{"compound": "chalcopyrite AlAgTe₂", "system": "ruthenium at the aluminum position (RuAl), 1 out of 10", "method": "PBEsol", "net spin moment of the cell [μB]": 1, "largest spin moment on one atom [μB]": 0.554}
{"compound": "CoAg2Cu", "space_group": "P3m1", "system": "Pd substituting for Cu (next to 3 Ag and 9 Cu), 11.1% Pd", "method": "r²SCAN", "net spin moment of the cell [μB]": 17.75, "largest spin moment on one atom [μB]": 2.106}
{"compound": "orthorhombic Sr₂GeO₄", "space_group": "#70", "system": "indium at the germanium position (InGe), 1 out of 4", "method": "PBEsol", "net spin moment of the cell [μB]": 1, "largest spin moment on one atom [μB]": 0.151}
{"compound": "triclinic Bi₂CN₁₇", "space_group": "#1", "system": "intermediate pair configuration", "method": "r2SCAN+D4", "net spin moment of the cell [μB]": 2, "largest spin moment on one atom [μB]": 0.393}
{"compound": "rhombohedral ordered MgGa₀.₅Al₁.₅O₄", "space_group": "#160", "system": "phosphorus at the oxygen position (PO) (next to 3 Al and 1 Mg), 1 out of 32", "method": "LDA", "net spin moment of the cell [μB]": 0.999, "largest spin moment on one atom [μB]": 0.304}
{"compound": "Mg2SiO4", "space_group": "Cmc21", "system": "H substituting for O (site 1 of 4), 1 in 24", "method": "PBEsol", "net spin moment of the cell [μB]": 1, "largest spin moment on one atom [μB]": 0.084}
{"compound": "orthorhombic AlNaP₂S₆", "space_group": "#43", "system": "neutral sodium interstitial (Naᵢ), cell size N_atoms = 40", "method": "PBEsol", "remark": "doubtful", "net spin moment of the cell [μB]": 0.473, "largest spin moment on one atom [μB]": 0.027}
{"compound": "Y2SiMoO8", "space_group": "C2", "system": "neutral F interstitial, 24-atom cell", "method": "HLE16", "net spin moment of the cell [μB]": 1, "largest spin moment on one atom [μB]": 0.333}
{"compound": "tetragonal ReOCl₄", "space_group": "#79", "system": "phosphorus at the oxygen position (PO), 1 out of 5", "method": "TASK", "net spin moment of the cell [μB]": 4.002, "largest spin moment on one atom [μB]": 0.894}
{"compound": "Y2CoS2Te2O14", "space_group": "P-1", "system": "Hf substituting for Y, 1 in 4", "method": "PBEsol", "net spin moment of the cell [μB]": 5, "largest spin moment on one atom [μB]": 2.364}
{"compound": "orthorhombic CuGeO₃", "system": "arsenic at the germanium position (AsGe), 1 out of 8", "method": "rVV10", "remark": "not the ground state", "net spin moment of the cell [μB]": 7, "largest spin moment on one atom [μB]": 0.613}
{"compound": "trigonal BiCoTlCl₆", "space_group": "#149", "system": "sulfur at the chlorine position (SCl), 1 out of 18", "method": "PBEsol", "net spin moment of the cell [μB]": 8, "largest spin moment on one atom [μB]": 2.482}
{"compound": "ZnTe", "system": "hafnium at the zinc position (HfZn), 1 out of 16", "method": "r2SCAN+rVV10", "net spin moment of the cell [μB]": 2, "largest spin moment on one atom [μB]": 1.000}
{"compound": "Mg2GeO4", "space_group": "I41/amd", "system": "Ni substituting for Mg, 1 in 8", "method": "mBJ", "net spin moment of the cell [μB]": 2, "largest spin moment on one atom [μB]": 1.779, "median energy of the optical transitions [eV]": 13.34}
{"compound": "Ga7Te10", "space_group": "R32", "system": "Ag substituting for Ga (site 1 of 3), 1 in 14", "method": "r²SCAN", "remark": "doubtful", "net spin moment of the cell [μB]": 0.454, "largest spin moment on one atom [μB]": 0.047}
{"compound": "InMnGaF6", "space_group": "P312", "system": "neutral F interstitial, 27-atom cell", "method": "Hartree-Fock", "net spin moment of the cell [μB]": 14, "largest spin moment on one atom [μB]": 4.551}
{"compound": "monoclinic Al₅InAs₅Sb", "space_group": "#8", "system": "neutral vacancy on the aluminum sublattice (VAl) (site 4 of 5), cell size N_atoms = 36", "method": "HISS", "remark": "doubtful", "net spin moment of the cell [μB]": 1, "largest spin moment on one atom [μB]": 0.203}
{"compound": "monoclinic Al₃GaIn₃P₇", "space_group": "#8", "system": "neutral vacancy on the phosphorus sublattice (VP) (site 1 of 7), cell size N_atoms = 42", "method": "GAM", "remark": "doubtful", "net spin moment of the cell [μB]": 1}
{"compound": "monoclinic PuNa₅O₆", "space_group": "#12", "system": "neutral vacancy on the sodium sublattice (VNa) (site 2 of 3), cell size N_atoms = 36", "method": "r²SCAN", "net spin moment of the cell [μB]": 4, "largest spin moment on one atom [μB]": 1.186}
{"compound": "cubic NbO", "space_group": "#221", "system": "erbium at the niobium position (ErNb), 1 out of 12", "method": "PBEsol", "net spin moment of the cell [μB]": 2.423, "largest spin moment on one atom [μB]": 2.567}
{"compound": "monoclinic BaSbGaS₄", "space_group": "#11", "system": "bromine at the sulfur position (BrS) (site 1 of 3), 1 out of 16", "method": "B3PW91", "remark": "doubtful", "net spin moment of the cell [μB]": 1}
{"compound": "tetragonal VZr₂Hf₃N₆", "space_group": "#99", "system": "neutral vacancy on the hafnium sublattice (v(Hf)) (site 3 of 3), cell size N_atoms = 48", "method": "HSE06", "remark": "not the ground state; doubtful", "net spin moment of the cell [μB]": 9.075}
{"compound": "cubic Co₄ZrMg", "space_group": "#216", "system": "neutral vacancy on the cobalt sublattice (VCo), cell size N_atoms = 24", "method": "r²SCAN", "remark": "doubtful", "net spin moment of the cell [μB]": 19.89}
{"compound": "K2NaFeO3", "space_group": "Cmme", "system": "S substituting for O (next to 1 Fe), 1 in 12", "method": "r2SCAN+rVV10", "net spin moment of the cell [μB]": 0.000, "largest spin moment on one atom [μB]": 3.683}
{"compound": "Cs2K2OsO4", "space_group": "C2/m", "system": "Sb substituting for Os, 1 in 4", "method": "r2SCAN+D3(BJ)-ATM", "net spin moment of the cell [μB]": 7, "largest spin moment on one atom [μB]": 0.957}
{"compound": "triclinic Co₂Rb₅O₄", "space_group": "#2", "system": "iron at the cobalt position (FeCo) (3-fold site), 1 out of 8", "method": "PBEsol", "net spin moment of the cell [μB]": 21, "largest spin moment on one atom [μB]": 2.909}
{"compound": "MgZn2S3", "space_group": "Pmn21", "system": "Sb substituting for S (next to 1 Mg and 3 Zn), 1 in 12", "method": "r²SCAN", "remark": "doubtful", "net spin moment of the cell [μB]": 0.333, "largest spin moment on one atom [μB]": 0.090}
{"compound": "tetragonal ordered In₀.₈Al₀.₂P₀.₆Sb₀.₄", "space_group": "#119", "system": "titanium at the indium position (TiIn) (next to 4 P), 1 out of 12", "method": "r2SCAN+rVV10", "net spin moment of the cell [μB]": 1, "largest spin moment on one atom [μB]": 0.788}
{"compound": "tetragonal La₂GeMoO₈", "space_group": "#82", "system": "neutral vacancy on the lanthanum sublattice (VLa) (site 2 of 2), cell size N_atoms = 24", "method": "WC", "net spin moment of the cell [μB]": 3, "largest spin moment on one atom [μB]": 0.599}
{"compound": "monoclinic Zn₂MnO₃", "space_group": "#9", "system": "fluorine at the oxygen position (FO) (site 1 of 3), 1 out of 18", "method": "WC", "remark": "doubtful", "net spin moment of the cell [μB]": 0.025, "largest spin moment on one atom [μB]": 4.367}
{"compound": "wurtzite-derived ZnSiN₂", "system": "antimony at the silicon position (SbSi), 1 out of 8", "method": "r2SCAN+rVV10", "net spin moment of the cell [μB]": 1, "largest spin moment on one atom [μB]": 0.198}
{"compound": "scheelite WSrO₄", "system": "lutetium at the strontium position (LuSr), 25% Lu-doped", "method": "LDA", "remark": "doubtful: the moment doesn't fit the electron count, so bands are partly filled on this k-mesh", "net spin moment of the cell [μB]": 0.697, "largest spin moment on one atom [μB]": 0.430}